Calculated properties

Si2N2O in Cmc21, C on N's site next to a vacancy of O, in its lowest form at each charge by DD-r2SCAN (remark: not checked against measurements) => relaxation volume in charge state -1 with the Fermi level at the valence band maximum -1.0 Å³, relaxation volume of the defect with charge -1, electron chemical potential at the CBM -11.1 Å³, dE_f/dε_∥ ((001) biaxial strain, tension positive, charge state -1, EF = E_VBM) 122 meV/%, formation energy strain slope, uniaxial tension ∥ [100], q = -1, EF − E_VBM = 0 132 meV/%
monoclinic hafnium(IV) oxide, complex formed by a Ti substitutional on Hf and the N interstitial, total magnetic moment 0 μB for q = +1 and 1 μB for q = 0, metastable configuration at q = 0 by DFT (r2SCAN) (remark: one charge is never the lowest (negative U); such barriers missed their lab check, and real ones can be far lower) => ΔEb for e⁻ capture (Marcus), initial charge state +1 0.12 eV
bare Ge(111), with adatoms and rest atoms (2×2), etch step SF4(g) → F (on 1 Ge) + SF3 (on 1 Ge) (SF4 breaking its S-F bond), periodic slab with a lateral area of 1.66 nm² by transition-state theory on r2SCAN+rVV10 (remark: not checked against measurements) => log10 of the rate of passage through the TS in s⁻¹ per free site from the gas-phase reactant at 1 Torr and 250 °C 4.7, log10 of the rate of passage through the TS in s⁻¹ per free site from the gas-phase reactant at 1 Torr and 600 °C 3.5, log10 of the rate constant in s⁻¹ for passage from the adsorbed state through the TS at 25 °C 11.3, log10 of the rate constant in s⁻¹ for passage from the adsorbed state through the TS at 250 °C 11.8, log10 of the rate constant in s⁻¹ for passage from the adsorbed state through the TS at 600 °C 12.0
MgO in Fm-3m, Ga on Mg's site next to Ga on Mg's site, in its lowest form at each charge by hybrid DFT (HSE06) (remark: the pair may not be bound; not checked against measurements) => relaxation volume in charge state -2 with the Fermi level at the valence band maximum 29.8 Å³, relaxation volume of the defect with charge -2, electron chemical potential at the CBM 9.1 Å³, minimum dE_f/dε over defect orientations for biaxial tensile strain in the (001) plane, q = -2, EF at the VBM -433 meV/%, maximum dE_f/dε over defect orientations for biaxial tensile strain in the (001) plane, q = -2, EF at the VBM -418 meV/%, dE_f/dε for uniaxial stress ∥ [110] (ε > 0 in tension, q = -2, EF = E_VBM, min. over orientations) -254 meV/%, strain coefficient of the formation energy (tension positive) for uniaxial loading along [110] with free lateral relaxation, most positive over orientations, charge -2, Fermi level at EV -159 meV/%
In-Ga-Zn oxide (amorphous, 1:3:2 metal atomic ratio), O atom (bonded to 2 Ga and 2 Zn; to 1 In, 2 Ga and 1 Zn without the defect; 2.90 Å from the defect) at interstitial H (charge -1; as a hydroxyl; nearest metals Ga at 2.3 Å, Zn at 2.5 Å, Zn at 3.0 Å, In at 3.2 Å and Zn at 3.4 Å) by DFT (r2SCAN) (remark: not checked against measurements; a learned potential made the glass; metals trap two of the electrons, and in HSE06 such forms are almost never as stable as charge +1; without the cell's charged background, about 0.2 eV higher per unit of positive charge; with the core hole its sign may differ) => ΔEB(O 1s, initial state) with respect to the pristine-film O average 0.10 eV, O 1s BE shift (initial state only, same atom, defective minus pristine) 0.24 eV
the gas-phase ion-pair formation e⁻ + Ti(NMe2)2(OH)2 → Ti(NMe2)(OH)2⁻ + NMe2⁺ (rearranged) + e⁻ by ωB97M-V//ωB97X-D3(BJ) (remark: not checked against measurements; a ground state's spin is unsure) => thermodynamic threshold (T = 0 K) 8.62 eV
c-boron nitride, complex formed by a C substitutional on B and a B vacancy, charge +1, spin 3/2, about Cs symmetry, nucleus: B with 4 N at 1.53 to 1.58 Å, 1.53 Å from the atom with the most spin, mean of 4 alike by DD-PBE0 on HSE06 geometries => ¹¹B isotropic HFCC -6.21 MHz, A_dip(¹¹B) (A∥ = A_iso + 2A_dip) 1.07 MHz, ¹¹B quadrupolar coupling constant CQ 0.27 MHz, spin density integrated over the atom's Voronoi cell -0.004 electrons
amorphous InZnO_x (In/Zn = 5/1), O atom (bonded to 3 In at 2.07 to 2.20 Å), undefected host, quenched structure no. 7 by DFT (r2SCAN) (remark: such values missed their lab check; a learned potential made the glass; the sign means little, as η is near 1) => oxygen-17 quadrupolar coupling C_Q 3.28 MHz, quadrupolar asymmetry parameter ηQ 0.95
gaseous Hf(SiH3)(OMe)3, name: trimethoxo(silyl)hafnium by G0W0@ωB97X-D3(BJ)//ωB97X-D3(BJ) (remark: not checked against measurements) => ionization energy of occupied level 7, counted from the highest, degenerate levels grouped 15.8 eV, ionization energy of occupied level 8, counted from the highest, degenerate levels grouped 16.7 eV, ionization energy of occupied level 9, counted from the highest, degenerate levels grouped 22.1 eV, ionization energy of occupied level 10, counted from the highest, degenerate levels grouped 30.3 eV
bare wurtzite ZnO(10-10), C atom (in C4H12NSi; bonded to 3 H and C; one of 2 alike) of the adsorbed product of the step SiH2(NEt2)2 → SiH2(NEt2)* + NEt2*, coverage 0.75 per nm² by r2SCAN on r2SCAN+rVV10 geometries (remark: the product may have lower forms) => Bader atomic charge q(C) in the electronic ground state 0.00 e, atoms-in-molecules (AIM) charge on C with the core vacancy present and its charge counted -1.13 e, adsorbate's uptake of Bader electrons in response to core ionisation (overstates the charge transfer) 0.12, range of initial-state C 1s core-level shifts among like atoms (max − min) 0.31 eV
alpha-quartz SiO2 in P3221, Zr on Si's site next to interstitial H, net spin 1 μB at charge 0 and 0 μB at charge -1, in a metastable form at charge -1 by hybrid DFT (HSE06) (remark: one charge is never the lowest (negative U)) => trap level Et − Ev (0/-1) 5.48 eV, trap depth Ec − Et (0/-1) 2.34 eV
bixbyite In2O3 in Ia-3, Se on O's site, charge +1, spin 1/2, about C1 symmetry, nucleus: In with 6 O at 2.16 to 2.22 Å, 3.44 Å from the atom with the most spin by PBEsol on HSE06 geometries (remark: this charge is never the stable one; the isotropic part lacks core polarization) => A_iso(¹¹⁵In) -49.3 MHz, axial component of the ¹¹⁵In hyperfine tensor, (A∥ − a_iso)/2 -0.96 MHz
the reaction Si2H6* + Cl* → SiH3SiH2* + HCl* on Ni/Si-terminated NiSi(111) precovered with 6.9 Cl per nm², 1.16 nm² cell by r2SCAN+rVV10//rev-vdW-DF2 (remark: the same calculation in rev-vdW-DF2 missed its lab check on clean surfaces' barriers; the surface itself rearranges) => activation barrier for the back reaction starting from separately adsorbed products 0.92 eV
fully strained Si on Si0.75Ge0.25(001), Si atom (bonded to 4 Si at 2.35 to 2.37 Å; 2.9 Å from the defect's centre; 7.6 Å into the Si0.75Ge0.25 from the interface) at interstitial H (charge -1; 7.7 Å into the Si0.75Ge0.25 from the interface) in a stack by PBEsol ΔSCF on HSE06 geometries (remark: atoms' shifts narrowly missed their lab check; one small model of the interface; the frozen core made Si's shifts 12% too large in test molecules) => change in the same atom's Si 2p binding energy on introducing the defect -0.23 eV, initial-state component of the Si 2p CLS vs. the same atom in the defect-free cell -0.23 eV, final-state term of ΔEB(Si 2p) relative to the same atom in the defect-free model 0.00 eV
Ta(NMe2)5 adsorbed on a free monolayer of WS2, coverage 0.72 per nm², intact by r2SCAN+rVV10 => net Bader charge of the adsorbate 0.02 e, adsorbate-induced shift of the vacuum level -0.39 eV
amorphous GaZnO_x (Ga/Zn = 1/1), O atom (neighbours Ga at 1.83 Å (which has 4 O), Zn at 1.92 Å (4 O), Zn at 2.00 Å (3 O); 3.23 Å from the defect) at an O vacancy (charge 0; the missing O was bonded to 4 Zn; nearest metals Zn at 1.8 Å, Zn at 1.8 Å, Zn at 1.9 Å, Zn at 3.0 Å and Ga at 3.3 Å) by r2SCAN with a full core hole (remark: such values missed their lab check; a learned potential made the glass) => O K-edge XANES onset shift (same atom, with defect minus without) -0.70 eV, O K-edge XAS centroid shift vs. the same atom in the defect-free structure 0.04 eV
sapphire (aluminum(III) oxide), Te substitutional on O, total magnetic moment 1 μB for q = +5 and 0 μB for q = +4, metastable configuration at q = +4 by hybrid DFT (HSE06) (remark: it has rearranged away from the named sites; an unsure charge correction; such energies were too low in their lab check) => vertical optical emission energy, conduction band to defect, charge +5 before capture 4.91 eV, optical ionization energy (vertical) for electron detrapping from charge +4 7.51 eV, vertical photoluminescence energy for hole capture at charge +4 0.61 eV, E_abs for hole photoemission to the valence band from q = +5 (vertical) 3.20 eV
the reaction CHC* → CH* + C* on Al/Ru-terminated RuAl(110) by optB88-vdW//rev-vdW-DF2 (remark: the same calculation in rev-vdW-DF2 missed its lab check) => activation barrier relative to the adsorbed reactant 1.20 eV
amorphous SiOₓ with x = 1.75 (modelled as Si40O70), reaction Si-O + HBr → Si-Br + H-O of one molecule with one Si-O bond, at one 1.63 Å bond picked as typical, with the attacked Si bonded to 4 O, and the leaving O to 2 Si at an angle of 137° to the bond, in the product by r2SCAN+rVV10 (remark: the glass is a bond-switching model) => d(Si–O) between the attacked and leaving atoms 2.14 Å, Si–Br_mol distance at the attacked Si 2.33 Å, r(Br_mol···H_transferred) 2.45 Å, O(leaving)–H(transferred) distance 0.98 Å
GaN (gallium mononitride), complex formed by a Sc substitutional on Ga and the N self-interstitial, charge 0, spin 1/2, about C1 symmetry, nucleus: N with 1 N at 1.34 Å, 2 Ga at 1.92 to 1.95 Å and 1 Sc at 2.16 Å, part of the defect, 1.34 Å from the atom with the most spin by r2SCAN on HSE06 geometries (remark: in a test radical the isotropic part was over 25% off the all-electron value) => a_iso(¹⁴N) 13.4 MHz, nitrogen-14 anisotropic hyperfine parameter (A∥ − a)/2 12.4 MHz
W substituting for Hf near the a-HfO2/a-SiO2 interface, 0.3 Å deep in the a-HfO2 layer measured from interface 2, bonded to 7 O by DFT (r2SCAN) (remark: one site in one model; not converged with the cell's size; the same calculation in HSE06 missed its lab check) => effective U for charge state +1 0.68 eV, effective U for charge state 0 0.79 eV
HfF4(-111), reaction Hf* + 4 F* + 4 Hhfac(g) → Hf vacancy + Hf(hfac)4(g) + 4 HF(g) at a top Hf atom (originally bonded to 6 F), 1.78 nm² cell by HSE06-D3(BJ)//r2SCAN+rVV10 (remark: r2SCAN+rVV10 missed its lab check on which materials etch) => ΔE_rxn per atom removed (overall reaction) 2.27 eV
In-Ga-Zn oxide (amorphous, 2:1:1 metal atomic ratio), O atom (neighbours Ga at 1.82 Å (which has 4 O), In at 2.25 Å (6 O), In at 2.31 Å (6 O), In at 2.39 Å (6 O); 2.19 Å from the defect) at an O vacancy (charge +2; the missing O was bonded to 2 In and 1 Ga; nearest metals In at 2.0 Å, In at 2.3 Å, Ga at 2.5 Å, In at 3.1 Å and In at 3.4 Å) by HSE06 on r2SCAN geometries (remark: such values missed their lab check; a learned potential made the glass; includes a lasting rearrangement of the glass) => oxygen-17 quadrupolar coupling C_Q -3.61 MHz, quadrupolar asymmetry parameter ηQ 0.71
reaction MoCp2Cl2* → Mo(cyclo[CCHCHCHCH])CpCl2* + H* on Mo(110) precovered with 11.4 H per nm², simulation cell of 1.75 nm² in the surface plane by r2SCAN+rVV10//rev-vdW-DF2 (remark: the same calculation in rev-vdW-DF2 missed its lab check on clean surfaces' barriers; an adsorbed state may be short-lived) => activation barrier relative to the adsorbed reactant 0.93 eV
amorphous InZnO_x (In/Zn = 2/1), O atom (bonded to 2 In and 2 Zn at 1.97 to 2.35 Å), undefected host, quenched structure no. 5 by DFT (r2SCAN) (remark: such values missed their lab check; a learned potential made the glass) => oxygen-17 quadrupolar coupling C_Q 4.28 MHz, quadrupolar asymmetry parameter ηQ 0.60
(001)-oriented polar orthorhombic Hf0.5Zr0.5O2 (space group Pca2_1) between short-circuited hafnium-terminated HfN(111) electrodes, 8 cation planes thick, ordered alloy, rock-salt HfN strained to fit the film, abrupt single-domain model, polarization counted from cubic fluorite, polarized from bottom to top, with one O moved from the film's outermost layer into the electrode at the top interface, one per 79 Å², neutral cell by r2SCAN+rVV10 (remark: this method missed its lab check; the electrode is strained by up to 5.3%; the film became distorted at an interface) => energy with that O displaced into the electrode, relative to leaving it in place 6.50 eV
bare Cu2O (111) substrate, O atom (bonded to C, and to Cu of the surface) of intact adsorbed acetic acid, coverage 0.81 × 10¹⁴ cm⁻² by HSE06 ΔSCF on r2SCAN+rVV10 geometries (remark: not checked against measurements; another termination may be more stable; the surface is metastable, as it has a lower form; includes a rearrangement of the slab) => O 1s core-electron binding energy shift (ΔCEBE) relative to O bound to C in an isolated AcOH molecule -0.15 eV
Si(100)-2×1 saturated with coadsorbed OH and H (one pair per dimer, all OH on one side of the row), reaction O-H* + O-Sn(NMe2)3* → (O)2Sn(NMe2)2* + HNMe2 (later ligand exchange; following O-H* + Sn(NMe2)4 → O-Sn(NMe2)3* + HNMe2; the grafted Sn is bonded to one O of the surface), periodic cell with a 1.18 nm² cross section by HSE06-D3(BJ)//r2SCAN+rVV10 with a ωB97M-V cluster correction (remark: r2SCAN+rVV10 missed its lab check on barriers; may be largely strain) => activation energy Ea 0.34 eV, reverse barrier from the adsorbed products 0.63 eV, maximum rise in energy from any state to a later one on the full reaction and desorption profile 0.56 eV
the third transition state in the aqueous cleavage of the Si-Ge bond of SiH(GeH3)2-GeH3 (a cluster model of SiGe) by HF2⁻ with NH4⁺, 3 further explicit waters, etchant at 1 mol/L, its parts already together, associative path; at this point: H transfer by ωB97M-V/SMD//B3LYP-D4 => intrinsic atomic orbital (IAO) charge on the Si center 0.79 e, leaving-germanium IAO charge -0.18 e
amorphous InGaO_x (In/Ga = 2/1), O atom (of those within 4 Å) whose 1s level changes most at an O vacancy (charge +2) by LAK ΔSCF on r2SCAN geometries (remark: not checked against measurements; a learned potential made the glass; some sites aren't minima in HSE06; some sites include a lasting rearrangement of the glass) => 1σ scatter in ΔEB(O 1s) over 35 sites 0.43 eV
amorphous In-Zn oxide (In:Zn = 1:2), 13 non-hydroxyl O atoms (those within 4 Å of the defect) at interstitial H (charge +1; as a hydroxyl; nearest metals Zn at 2.4 Å, Zn at 2.5 Å, In at 2.7 Å, In at 2.7 Å and Zn at 3.0 Å) by DFT (r2SCAN) (remark: not checked against measurements; a learned potential made the glass; without the cell's charged background, about 0.2 eV higher per unit of positive charge) => average initial-state O 1s BE shift vs. the same atoms in the defect-free cell 0.04 eV
wurtzite ZnS with Mg on 33.3% of the cation sites, stress-free, one quasi-random Zn32Mg16S48 cell, uniform polarization reversal through the layered hexagonal structure by DFT (r2SCAN) (remark: the same calculation in r2SCAN+rVV10 missed its lab check; real films switch at far lower fields) => intrinsic coercive field from the maximum slope of the switching path, forward 31.5 MV/cm, intrinsic Ec from the steepest slope of the path (backward) 31.5 MV/cm